{"formula": "Y5HfP6", "sg": "C2/m", "xc": "HSE06", "N(E) within ~0.4 eV of EF [states/eV per atom]": 0.148}
{"formula": "InNiO3 (11-20)", "sg": "R3c", "case": "film thickness 5.2 Å", "xc": "PBEsol", "surface energy γ [J/m^2]": 0.98}
{"formula": "LaRhP", "sg": "I41md", "case": "C substituting for P, 1 in 10", "xc": "r2SCAN", "ΔE_sub [eV]": 3.38}
{"formula": "Rh2CoNi5Ag4", "sg": "P1", "xc": "HSE06", "computed band gap [eV]": 0.00}
{"formula": "LaIr2GaGe (100)", "sg": "P4/nmm", "case": "film thickness 8.4 Å", "xc": "HSE06", "N(E) within ~0.2 eV of EF [states/eV per atom]": 0.387}
{"formula": "Ce2Pd4CuGa3", "sg": "P-4m2", "xc": "r2SCAN", "remark": "doubtful: the cells may be in different spin or electronic states, so their differences needn't come from the stated change", "N(E) within ~0.4 eV of EF [states/eV per atom]": 1.010, "spin polarization near EF [%]": 47.10, "highest spin moment of any atom [Bohr magnetons]": 0.885}
{"formula": "Zr3Ti3Ta2N2", "sg": "Fmmm", "xc": "TM", "remark": "doubtful: it includes the strain energy of another functional's geometry", "E_mix (ref. Ti3TaN and Zr3TaN, both Pm-3m) [meV per atom]": 22.21}
{"formula": "Cs3CoCl5", "sg": "I4/mcm", "xc": "r2SCAN+rVV10", "highest spin moment of any atom [Bohr magnetons]": 2.557, "measured": "ordered moment 3.2 μB (tetragonal, for Co, neutron diffraction)"}
{"formula": "Ta5VSn2", "sg": "P-4m2", "case": "In-for-Sn substitution, 1/8 substitution", "xc": "SevenNet-l3i5 (machine-learned potential)", "ΔE_sub [eV]": 0.57}
{"formula": "Ca3Ag2Zn2P4", "sg": "P-3m1", "case": "La-for-Ca substitution (next to 3 Ag, 6 P and 3 Zn), 1/9 substitution", "xc": "HSE06", "N(E) within ~0.4 eV of EF [states/eV per atom]": 0.132}
{"formula": "IrRhNi2Al4", "case": "(11-20)-oriented film, ~8 Å thick ({110} of the parent cubic lattice), outermost Al replaced by Ag", "xc": "r2SCAN", "N(E) within ~0.2 eV of EF [states/eV per atom]": 0.608}
{"formula": "Nb3Sb2Te5", "sg": "I-43m", "case": "P substituting for Te (4-fold site), 1 in 20", "xc": "HSE06", "ΔE_sub [eV]": 1.57}
{"formula": "RhCoAl2 (110)", "sg": "Fm-3m", "case": "film thickness 16.4 Å", "xc": "SevenNet-l3i5 (machine-learned potential)", "surface energy γ [J/m^2]": 1.66}
{"formula": "SrV4O10", "sg": "P-1", "xc": "r2SCANh", "computed energy separation between the highest filled and lowest empty states [eV]": 1.958, "highest spin moment of any atom [Bohr magnetons]": 0.741}
{"formula": "Fe2MnSnN", "sg": "P4/mmm", "case": "Ga-for-Sn substitution, 12.5% Ga doping", "xc": "PBEsol", "remark": "doubtful: the cells may be in different spin or electronic states, so their differences needn't come from the stated change", "unit-cell parameter a [Å]": 3.831, "length of lattice vector c [Å]": 3.762, "per-atom volume change ΔV/V0 [%]": -2.076}
{"formula": "In3Ga3P2SbAs3", "sg": "P1", "xc": "MACE-MPA-0+D3(BJ) (machine-learned potential)", "formation energy per atom [eV per atom]": -0.20}
{"formula": "B20 iron monosilicide", "case": "Ti-for-Fe substitution, 25% Ti doping", "xc": "HSE06", "computed max. energy gap near EF [eV]": 0.279, "computed energy separation between the highest filled and lowest empty states [eV]": 0.279, "measured": "undoped FeSi (B20 (ε), P213): band gap 0.05 eV"}
{"formula": "Nb3S", "sg": "C2", "case": "Zr substituting for Nb (4-fold site), 1 in 24", "xc": "r2SCAN", "ΔE_sub [eV]": -0.47}
{"formula": "La2Ni2Sn", "sg": "P4/mbm", "xc": "MS-B86bl", "N(E) within ~0.4 eV of EF [states/eV per atom]": 0.717}
{"formula": "Ga4TeSeS2", "sg": "Pm", "xc": "r2SCAN+D3(BJ)", "computed band gap [eV]": 1.42}
{"formula": "WTiMo2Se7S", "sg": "P1", "case": "intermediate pair", "xc": "r2SCAN+D3(BJ)", "unit-cell parameter a [Å]": 6.627, "b [Å]": 6.659, "length of lattice vector c [Å]": 13.23, "d_min(S–S) [Å]": 3.890}
{"formula": "stannite-type Cu2HgSnTe4", "xc": "LDA", "remark": "doubtful: it includes the strain energy of another functional's geometry", "formation energy per atom [eV per atom]": -0.10}
{"formula": "Hf3ZrSb2As2", "sg": "P3m1", "case": "neutral Hf vacancy (site 3 of 3), cell size N_atoms = 32", "xc": "r2SCAN", "N(E) within ~0.4 eV of EF [states/eV per atom]": 0.399}
{"formula": "ZrTiSnS6", "case": "neutral Sn vacancy in a sheet, cell size N_atoms = 36", "xc": "HISS", "valence band maximum below the vacuum level [eV]": 7.38}
{"formula": "BaCaZn2Sn2", "sg": "P-3m1", "xc": "PBEsol", "unit-cell parameter a [Å]": 4.664, "length of lattice vector c [Å]": 8.375, "volumetric mass density [g/cm³]": 5.742, "mean nearest-neighbor separation [Å]": 2.918, "minimum atomic pair distance r_min [Å]": 2.714}
{"formula": "FeOCl-type zirconium nitride chloride", "case": "2D sheet, 3-layer stack", "xc": "TM", "effective mass of electrons [m0]": 0.34}
{"formula": "Zn4SiGe3As8", "sg": "C2", "xc": "SevenNet-l3i5 (machine-learned potential)", "atomic volume [Å³/atom]": 23.4}
{"formula": "Ti3Ta2C4", "sg": "C2/m", "xc": "r2SCAN-L", "N(E) within ~0.4 eV of EF [states/eV per atom]": 0.338}
{"formula": "InBr3", "sg": "C2/m", "case": "sheet, 3 layers", "xc": "HSE06+D3", "cleavage energy [J/m^2]": 0.13}
{"formula": "Ba2LuIrO6", "sg": "Fm-3m", "case": "Pb-for-Ir substitution, 1/4 substitution", "xc": "vdW-DF-C09", "remark": "doubtful: it includes the strain energy of another functional's geometry", "ΔE_sub [eV]": 1.58}
{"formula": "LaYPd2", "sg": "P4/mmm", "case": "Ag-for-Pd substitution, 1/16 substitution", "xc": "r2SCAN+rVV10", "N(E) within ~0.4 eV of EF [states/eV per atom]": 0.744}
{"formula": "TaRh3", "sg": "R-3m", "xc": "MACE-MPA-0 (machine-learned potential)", "bulk elastic modulus [GPa]": 283}